Q: What does PBEsol give for the point defect F_O (4-fold site) in KNaGdTaO5 (space group No. 129) (1 in 20)?
A: The a-axis lattice constant is 5.674 angstrom, the cell parameter along the c axis is 8.245 angstrom, the average distance from the dopant site to its nearest neighbor is 2.089 angstrom and the volume change per atom is 1.546 %.